Calculated properties

crystal, space group, method, remark, result
PbFe₂Cl₆, P3̄1m, GGA-PBEsol, without LO-TO splitting, highest phonon wavenumber at q = 0 (without LO–TO splitting) 263 1/cm
V₂CrB₆, P6/mmm, MACE-MPA-0 (machine-learned potential), -, formation energy -0.63 eV per atom